First-principles data

r²SCAN+rVV10 predicts that C4H13N3NiO6V2 in P-1, triclinic has a calculated lowest direct bandgap of 1.59 eV.

HSE06 predicts that NiHfAsO6 in P4_2nm, tetragonal has a calculated lowest direct bandgap of 1.63 eV and a calculated electronic band gap E_g with SOC included of 1.51 eV.

r2SCAN gives CuAuF6 in P2_1/c, monoclinic a calculated lowest direct bandgap of 0.42 eV and a calculated electronic band gap E_g with SOC included of 0.18 eV.

HSE06 gives CmSeI in Pmmn a calculated lowest direct bandgap of 3.08 eV and a calculated electronic band gap E_g with SOC included of 2.86 eV.